At the r2SCAN+rVV10 level, ordered Hf0.25Ti0.75O2 in No. 21 shows a formation energy per atom of -3.46 eV per atom.
At the DFT-HSE06 level, thorium(IV) nitride in No. 220 shows a magnetic moment of 0.00 μB per atom.
According to DFT-r2SCAN, the Nb6O (011) surface in No. 2 has a work function Φ of 4.33 eV.
At the DFT-r2SCAN level, the (113) surface of Ba2AgSi3 in Fddd shows a surface energy of 0.70 J/m^2.
At the PBEsol, at the ground state's structure level, MgYPO2N2 in No. 62 shows an estimated depth of the Ce³⁺ 5d level below the conduction band edge of 0.22 eV.
According to DFT-r2SCAN, AlLa3O6 in No. 36 has a shear modulus μ of 49 GPa and a Young's modulus of 130 GPa.
At the r2SCAN+rVV10 level, the (210) surface of LiPdIn2 in Fm-3m shows a surface energy of 0.99 J/m^2.
According to r2SCAN+U, the TiHf2O6 (31-1) surface in No. 15 has a surface energy of 1.18 J/m^2.
According to DFT-r2SCAN, TcMo16Zn6LiO56 in No. 1 has a formation energy per atom of -1.97 eV per atom.
At the DFT-HSE06 level, Pb3HfO8 in P2 shows a computed direct band gap of 1.87 eV.
According to DFT-HSE06, MgTeO3 in P6322 has a computed direct band gap of 4.81 eV.
At the r2SCAN+rVV10 level, zinc-blende iron monocarbide shows an atomic volume of 9.3 Å^3/atom.
According to DFT-r2SCAN, IrTlS2 in No. 166 has a ρ of 9.32 g/cm³, a decomposition energy (negative if stable) of 40 meV/atom and a cohesion energy of 4.21 eV per atom.
According to DFT-HSE06, MgAlBO4 in Pnma has a computed band gap of 8.25 eV.
According to DFT-r2SCAN, Al2In2Hf8N5 in No. 164 has an atomic volume of 15.5 Å^3/atom.
According to r2SCAN+rVV10, Ca3YF9 in Pm-3m has a ρ of 3.84 g/cm³, a decomposition energy (negative if stable) of 89 meV/atom and a cohesion energy of 5.74 eV per atom.